crystal	system	functional	remark	result
Nb atom inserted into amorphous Ti₃₇Al₂₇C₃₆	optimized from starting points in the largest free-volume pockets, avg. over sites	PBEsol on r2SCAN geometries	the same calculation in r2SCAN missed its lab check; a learned potential made the glass; an estimate, as the glass settled further at some sites; other atoms move most in some hops; single hops understate the barrier to diffusion	E_sol at the TS of the minimum-barrier hop (vs. bulk Nb) 1.26 eV
Sn atom inserted into amorphous W₂C	optimized from starting points in the largest free-volume pockets, avg. over sites	RPBE on r2SCAN geometries	the same calculation in r2SCAN missed its lab check; a learned potential made the glass; an estimate, as the glass settled further at some sites; single hops understate the barrier to diffusion	E_sol at the TS of the minimum-barrier hop (vs. bulk Sn) 5.50 eV
Pt atom inserted into amorphous Ta₃₉Al₁₄N₄₇	optimized from starting points in the largest free-volume pockets, avg. over sites	RPBE on r2SCAN geometries	the same calculation in r2SCAN missed its lab check; a learned potential made the glass; an estimate, as the glass settled further at some sites; other atoms move most in some hops; single hops understate the barrier to diffusion	E_sol at the TS of the minimum-barrier hop (vs. bulk Pt) 1.95 eV
Ge atom inserted into amorphous Ni₅₅W₄₅	optimized from starting points in the largest free-volume pockets, avg. over sites	RPBE on r2SCAN geometries	not checked against measurements; a learned potential made the glass; other atoms move most in some hops; some hops end in hardly any well	E_sol at the TS of the minimum-barrier hop (vs. bulk Ge) 1.50 eV
an extra Si atom in amorphous Ta2N	relaxed from the largest voids, mean over sites	RPBE on r2SCAN geometries	the same calculation in r2SCAN missed its lab check; a learned potential made the glass; the glass settled further at some sites; an estimate, as the glass settled further at some sites; single hops understate the barrier to diffusion	E_sol at the TS of the minimum-barrier hop (vs. bulk Si) 1.70 eV
V atom inserted into amorphous TaC	optimized from starting points in the largest free-volume pockets, avg. over sites	DFT-r2SCAN	this method missed its lab check; a learned potential made the glass; an estimate, as the glass settled further at some sites; the glass settled further at some sites; single hops understate the barrier to diffusion	E_sol at the TS of the minimum-barrier hop (vs. bulk V) 0.50 eV
Zr atom inserted into amorphous TaN	optimized from starting points in the largest free-volume pockets, avg. over sites	PBEsol on r2SCAN geometries	the same calculation in r2SCAN missed its lab check; a learned potential made the glass; an estimate, as the glass settled further at some sites; single hops understate the barrier to diffusion	E_sol at the TS of the minimum-barrier hop (vs. bulk Zr) 1.04 eV
Ti atom inserted into amorphous WSi₂	optimized from starting points in the largest free-volume pockets, avg. over sites	DFT-r2SCAN	this method missed its lab check; a learned potential made the glass; single hops understate the barrier to diffusion	E_sol at the TS of the minimum-barrier hop (vs. bulk Ti) 0.12 eV
K atom inserted into amorphous Ru₈₀P₂₀	optimized from starting points in the largest free-volume pockets, avg. over sites	PBEsol on r2SCAN geometries	not checked against measurements; a learned potential made the glass; a lower path may be missing	E_sol at the TS of the minimum-barrier hop (vs. bulk K) 6.12 eV
an extra Pt atom in amorphous Ru50Ti50	relaxed from the largest voids, mean over sites	RPBE on r2SCAN geometries	not checked against measurements; a learned potential made the glass	E_sol at the TS of the minimum-barrier hop (vs. bulk Pt) 0.21 eV
Pd atom inserted into amorphous TiB₂	optimized from starting points in the largest free-volume pockets, avg. over sites	RPBE on r2SCAN geometries	the same calculation in r2SCAN missed its lab check; a learned potential made the glass; the glass settled further at some sites; an estimate, as the glass settled further at some sites; single hops understate the barrier to diffusion	E_sol at the TS of the minimum-barrier hop (vs. bulk Pd) 1.31 eV
Si atom inserted into amorphous Ta₄N₅	optimized from starting points in the largest free-volume pockets, avg. over sites	DFT-r2SCAN	this method missed its lab check; a learned potential made the glass; an estimate, as the glass settled further at some sites; single hops understate the barrier to diffusion	E_sol at the TS of the minimum-barrier hop (vs. bulk Si) 1.76 eV
Zn atom inserted into amorphous W₃₉Si₂₃N₃₈	optimized from starting points in the largest free-volume pockets, avg. over sites	RPBE on r2SCAN geometries	the same calculation in r2SCAN missed its lab check; a learned potential made the glass; an estimate, as the glass settled further at some sites; the glass settled further at some sites; single hops understate the barrier to diffusion	E_sol at the TS of the minimum-barrier hop (vs. bulk Zn) 1.70 eV
Mg atom inserted into amorphous TiN	optimized from starting points in the largest free-volume pockets, avg. over sites	DFT-r2SCAN	this method missed its lab check; a learned potential made the glass; an estimate, as the glass settled further at some sites; single hops understate the barrier to diffusion	E_sol at the TS of the minimum-barrier hop (vs. bulk Mg) 2.02 eV